When a (100) slab of Sn3Sr2O8 in C2/m is calculated with r2SCAN, the VBM depth below vacuum is 3.64 eV.
When BaIn2P2 in P63/mmc is calculated with r2SCAN+rVV10, the bulk modulus K is 55 GPa.
When Bi2Ca in C2/m is calculated with r2SCAN, intrinsic part, bands filled at 300 K, the SHC for spin along the spin-current direction (r2SCAN) is 219 ħ/e S/cm and the spin-Hall conductivity (SHC) at the r²SCAN level is 345 ħ/e S/cm.
We ran r2SCAN on HfGeS in P4/nmm and found that its bulk modulus K is 133 GPa.
When Sc6SbS5 in C2/m is calculated with r2SCAN, the ρ is 4.03 g/cm3, the formation energy with respect to competing phases is 66 meV/atom, the E_coh is 5.35 eV atom⁻¹ and the DOS at the Fermi level is 0.48 per eV per atom.
We ran r2SCAN on a (0001) slab of Hg6Th in R-3 and found that its surface energy per unit area is 0.41 J/m2.
When Sc5Si2Te2 in Cmcm is calculated with r2SCAN, the bulk modulus K is 66 GPa.
When TaHf4ScGe4 in P4/m is calculated with r2SCAN, the volume is 18.4 Å³/atom.
We ran r2SCAN+rVV10 on Au3Ta6VO19 in P63/m and found that its net magnetization is 0.00 μB per atom.
We ran AMSET without the carriers' screening of phonons (r2SCAN's bands fitted to HSE06's, with spin-orbit coupling) on BiLi5S4 in Immm and found that its relative contribution of polar optical phonons to electron scattering in the pure crystal at 900 K is 95 %, its AMSET n-type PF_best/PF_worst at 900 K and the optimal doping for the best axis is 14.9, its AMSET power factor at 900 K and optimal electron doping along the most favourable axis is 8.1 μW/(cm K²), its σ (AMSET, n_e = 10¹⁹ cm⁻³, T = 900 K) is 3 S/cm and its electron mobility at n = 10¹⁹ cm⁻³ and 900 K (AMSET) is 2 cm²/Vs.
We ran r2SCAN on the (11-1) surface of Ca2ScRuO6 in P21/c and found that its surface energy per unit area is 1.39 J/m2.
When BiNaO2 in C2/c is calculated with HSE06 with independent particles, the electronic contribution to the relative permittivity from HSE06 bands at the independent-particle level is 4.55 and the linear absorption coefficient at a wavelength of 248 nm from HSE06 hybrid-functional bands is 40.56 per μm.